Calculations on a neutral P vacancy in SbP (R3m) (32-atom cell, Sb-rich) with r²SCAN+D3(BJ) (remark: doubtful) yield an E_f of 1.56 eV.
Calculations on a neutral gallium vacancy (VGa) (site 6 of 7) in Ga7PSb6 (P1, #1) (relative to the pure elements, supercell of 28 atoms) with r²SCAN yield an E_f of 2.37 eV.